The complex formed by zirconium at the lanthanum position and silicon at the lanthanum position in A-La2O3 (charge +2, C1 but nearly Cs symmetry, atom: the defect's Si, with 4 O as neighbours) was studied in r2SCAN, where its largest principal self-force constant with all other atoms frozen equals 45.6 eV/Å², its on-site IFC (intermediate axis, other atoms fixed) equals 39.8 eV/Å² and its on-site force constant along the softest direction (all other atoms fixed) equals 33.6 eV/Å².